Calculated properties

4H-silicon carbide, Ge_Si, 4H polytype, hexagonal Si site, neutral charge state, defect concentration 1 × 10²⁰ cm⁻³, orientationally averaged by PBEsol (partly with r2SCAN force constants) + T-matrix and Boltzmann transport (remark: the same calculation in r2SCAN missed its lab check) => lattice thermal conductivity at 300 K (with only the defect's mass change) 220 W/(m K), lattice thermal conductivity at 300 K (with only the defect's force-constant change) 407 W/(m K)